Computed values

compound  space group  functional  remark  enthalpy of mixing ΔH_mix from the C2/m end members AgSbSe3 and AgSbS3 [meV per atom]
AgSbSeS2  Cm  HSE06  doubtful: it includes the strain energy of another functional's geometry  4.493